[rev-vdW-DF2//r²SCAN+rVV10] Co(0001) (clean surface), reaction Ru(acac)3 → C15H20O6Ru* + H* (by C-H scission; Ru(acac)3 = tris(acetylacetonato)ruthenium), 1.47 nm² cell (remark: r2SCAN+rVV10 missed its lab check on barriers; a higher saddle may lie on the way; crowded by its periodic images; the adsorbed molecule has a nearly broken bond): energy barrier with respect to the adsorbed state = 0.92 eV
[RPBE//r²SCAN+rVV10] Cu(111) (clean surface), reaction C2H2N3* + H2O → triazole + OH* at a full inhibitor layer of 1,2,4-triazole (bound by triazole → C2H2N3* + ½ H2; 5.4 per nm²), 1.48 nm² cell (remark: r2SCAN+rVV10 missed its lab check on layers' densities and losses; from a constrained structure, not a true saddle; includes a rearrangement of the surface; other bonds change too): energy barrier with respect to the adsorbed state = 0.04 eV
[HSE06-D3(BJ)//r²SCAN+rVV10] Si(110), with one H on each top Si atom, reaction MoCl5 → MoCl4* + Cl* (opening one of the surface's Si-Si bonds), 1.25 nm² cell (remark: r2SCAN+rVV10 missed its lab check on barriers; a higher saddle may lie on the way; a spin crossing wasn't calculated; its electronic state is in doubt; other bonds change too): energy barrier with respect to the adsorbed state = 1.11 eV
[RPBE//r²SCAN+rVV10] TiN(111) with 1 ML of O in the next N positions and H on 1/3 of the O, holding the O-WF5* left by O-H* + WF6 → O-WF5* + HF, reaction WF5* + H2 → WHF4* + HF, 0.93 nm² cell (remark: not checked against measurements): energy barrier with respect to the adsorbed state = 1.95 eV, ETS − E(separated reactants) = 1.95 eV, energy change of reaction from isolated reactants to adsorbed products = 1.12 eV, ΔE_rxn (separated reactants → separated products) = 1.13 eV, desorption energy of the gaseous by-product = 0.01 eV